{"compound": "bare NiSi(010), in the setting Pnma, whose b is the shortest axis", "system": "surface Si atom (bonded to 2 Ni and Si, and to 2 O of the adsorbate; 0.3 Å above the adsorbate-free surface's top heavy atom) beside reacted O3 (split into O (on Si) and 2 × O (on Ni and Si)), coverage 0.89 per nm²", "method": "RPBE ΔSCF on r2SCAN+rVV10 geometries", "remark": "its lab check passed, but had no case like this; the thin slab distorts; the surface is metastable, as it has a lower form; other products may be lower", "core-level Si 2p3/2 binding energy (from the Fermi level, calibrated to one measured line) [eV]": 100.69, "core-level Si 2p3/2 binding-energy shift (relative to the substrate's own line) [eV]": 1.01}
{"compound": "Si(100)-(2×1), with one OH and one H on each dimer, and every OH on the same side of the row", "system": "surface Si atom (bonded to H and 2 Si, and to C of the adsorbate; 1.4 Å below the adsorbate-free surface's top heavy atom) beside reacted CO2 (inserted into a surface Si-Si bond), coverage 0.85 per nm²", "method": "r2SCAN ΔSCF on r2SCAN+rVV10 geometries", "remark": "other products may be lower", "core-level Si 2p3/2 binding energy (from the vacuum level of the adsorbate-free surface, calibrated to one measured line) [eV]": 104.22, "core-level Si 2p3/2 binding-energy shift (relative to the substrate's own line) [eV]": 0.65, "initial-state part of the Si 2p3/2 shift (relative to the substrate's own line) [eV]": 0.17, "final-state (screening) part of the Si 2p3/2 shift (relative to the substrate's own line) [eV]": 0.48}
{"compound": "amorphous SiO2 surface at a coverage of 4.1 OH per nm²", "system": "surface Si atom (bonded to H and 3 O; 3.5 Å below the adsorbate-free surface's top heavy atom) beside reacted BH3 (split into BH2 (on O) and H (on Si)), θ = 0.69 nm⁻²", "method": "HSE06 ΔSCF on r2SCAN+rVV10 geometries", "remark": "its lab check passed, but had no case like this; one small patch, and a learned potential made the glass; the surface is metastable, as it has a lower form; other products may be lower", "core-level Si 2p3/2 binding energy (from the vacuum level of the adsorbate-free surface, calibrated to one measured line) [eV]": 108.43, "core-level Si 2p3/2 binding-energy shift (relative to the substrate's own line) [eV]": -0.48}
{"compound": "(0001) face of beta-Si3N4 bearing 6.0 NH2 and 6.0 NH species per square nanometre", "system": "Si atom (bonded to 3 Cl and Si, and to N of the surface) of intact adsorbed Si2Cl6, θ = 0.67 nm⁻²", "method": "r2SCAN ΔSCF on r2SCAN+rVV10 geometries", "remark": "its lab check passed, but had no case like this", "core-level Si 2p3/2 binding energy (from the vacuum level of the adsorbate-free surface, calibrated to one measured line) [eV]": 106.59, "core-level Si 2p3/2 binding-energy shift (relative to the substrate's own line) [eV]": 1.92, "initial-state part of the Si 2p3/2 shift (relative to the substrate's own line) [eV]": 2.11, "final-state (screening) part of the Si 2p3/2 shift (relative to the substrate's own line) [eV]": -0.19}
{"compound": "bare CoSi2(111) slab whose topmost trilayer is Si–Co–Si", "system": "surface Si atom (bonded to 3 Co and Si, and to W of the adsorbate; level with the adsorbate-free surface's top heavy atom; one of 2 alike) beside reacted W(CO)6 (split into C5O5W (on Co and Si) and CO (on Co)), θ = 0.91 nm⁻²", "method": "RPBE ΔSCF on r2SCAN+rVV10 geometries", "remark": "its lab check passed, but had no case like this; other products may be lower", "core-level Si 2p3/2 binding energy (from the Fermi level, calibrated to one measured line) [eV]": 99.01, "core-level Si 2p3/2 binding-energy shift (relative to the substrate's own line) [eV]": -0.49}
{"compound": "amorphous InGaZnO4 with 6.9 OH per nm²", "system": "Si atom (bonded to 3 H and N; one of 2 alike) of intact adsorbed trisilylamine, coverage 0.86 per nm²", "method": "HSE06 ΔSCF on r2SCAN+rVV10 geometries", "remark": "its lab check passed, but had no case like this; one small patch, and a learned potential made the glass; the surface is metastable, as it has a lower form; at best metastable, as a reacted form is lower", "core-level Si 2p3/2 binding energy (from the vacuum level of the adsorbate-free surface, calibrated to one measured line) [eV]": 105.92}